Calculated properties

Calculations on the Li$_\text{i}$ defect in cuprite-type Ag$_2$O with r2SCAN with HSE06 band edges yield a (+/0) charge transition level above the VBM of 0.99 eV and a donor ionization energy (+/0) of 0.15 eV.
With r2SCAN with HSE06 band edges, we obtain for a vanadium dopant on a palladium site in Na$_2$PdO$_2$ (#71) a (+/0) charge transition level above the VBM of 1.73 eV and a donor ionization energy (+/0) of 1.38 eV.
With DD-RSH-CAM, we obtain for the V$_\text{F}$ defect in SrY$_2$F$_8$ (#12) (Wyckoff 8j, x = 0.19, y = 0.14, z = 0.57) (remark: further charges may be stable) a (+/0) charge transition level above the VBM of 10.39 eV, a donor ionization energy (+/0) of 2.66 eV, an acceptor ionization energy (0/-) of 10.89 eV and a (0/-) charge transition level below the CBM of 2.17 eV.
With DD-RSH-CAM, we obtain for interstitial H in YCuSe2 (P2/m) a (+/-) charge transition level above the VBM of 1.08 eV and a (+/-) charge transition level below the CBM of 0.80 eV.